transition-state theory on r2SCAN+rVV10 (no better than guessing on published processes) predicts that the initial uptake of (cyclopentadienyl)tris(dimethylamido)hafnium after the inhibitor 3-hexyne (100 Pa; a full layer wherever it stays) on bare Cu(111) versus amorphous HfO2 with 6.7 OH per nm² (precursor at 10 Pa) (remark: this method missed its lab check on sticking probabilities; first steps on ideal surfaces, not a film's selectivity; one patch of a glass that a learned potential made; this approach missed its lab check on selectivity; uptake on Cu(111) is rough) has a log10 of the uptake rate ratio of Cu(111) to HfO2 at 250 °C of -14.2 and a log10 of the uptake rate ratio of Cu(111) to HfO2 at 350 °C of -12.9.